compound	space group	functional	result
NaV₄O₈	#76	r2SCAN+U	density ρ 4.05 g/cm3; decomposition energy (negative if stable) 46 meV per atom
SrSc₂IrO₆	#146	r²SCAN	density ρ 6.42 g/cm3; decomposition energy (negative if stable) 111 meV per atom; cohesion energy 6.17 eV/atom; DOS at the Fermi level 0.19 per eV per atom
SnW₂Se₆	#7	r2SCAN+rVV10	density ρ 7.34 g/cm3; decomposition energy (negative if stable) 114 meV per atom; cohesion energy 4.50 eV/atom
Ca₂MgFeSi₄O₁₂	#5	r2SCAN+U	density ρ 3.46 g/cm3; decomposition energy (negative if stable) 1 meV per atom
Ta₂ReOs	#225	r²SCAN	density ρ 19.12 g/cm3; decomposition energy (negative if stable) 28 meV per atom; cohesion energy 8.32 eV/atom; DOS at the Fermi level 0.61 per eV per atom
Sr2CdAs2	Cmc21	r2SCAN+rVV10	density ρ 5.10 g/cm3; decomposition energy (negative if stable) -73 meV per atom; cohesion energy 3.42 eV/atom
Cu₂RuO₃	#12	r²SCAN	density ρ 6.87 g/cm3; decomposition energy (negative if stable) 84 meV per atom; cohesion energy 4.54 eV/atom; DOS at the Fermi level 0.18 per eV per atom
AlSiNSeF2	Cc	r2SCAN+rVV10	density ρ 3.45 g/cm3; decomposition energy (negative if stable) 101 meV per atom; cohesion energy 5.20 eV/atom
Ti₇Ge	#8	r²SCAN	density ρ 5.10 g/cm3; decomposition energy (negative if stable) 37 meV per atom; cohesion energy 4.80 eV/atom; DOS at the Fermi level 0.59 per eV per atom
CaNbO₂N	#26	r²SCAN	density ρ 4.80 g/cm3; decomposition energy (negative if stable) 7 meV per atom; cohesion energy 6.34 eV/atom
Zn₃Sc₂N₄	#164	r²SCAN	density ρ 5.54 g/cm3; decomposition energy (negative if stable) 126 meV per atom; cohesion energy 4.37 eV/atom
Zn₃CoO₄	#156	r2SCAN+U	density ρ 5.59 g/cm3; decomposition energy (negative if stable) 3 meV per atom
HgMoSe₂	#187	r2SCAN+rVV10	density ρ 8.00 g/cm3; decomposition energy (negative if stable) 47 meV per atom; cohesion energy 3.56 eV/atom
MoS₄	#1	r2SCAN+rVV10	density ρ 3.19 g/cm3; decomposition energy (negative if stable) 26 meV per atom; cohesion energy 4.23 eV/atom
PtSnO	#155	r2SCAN+rVV10	density ρ 10.19 g/cm3; decomposition energy (negative if stable) 403 meV per atom; cohesion energy 4.96 eV/atom
Ni₃InP₅	#31	r2SCAN+rVV10	density ρ 5.64 g/cm3; decomposition energy (negative if stable) 45 meV per atom; cohesion energy 4.31 eV/atom; DOS at the Fermi level 0.21 per eV per atom